Calculated properties

r2SCAN+rVV10 predicts that LiCoAs (P4/nmm) has an energy of formation of -0.46 eV/atom.
DFT-r2SCAN gives LiCrNH (P4/mmm) a volume of 8.0 Å³/atom.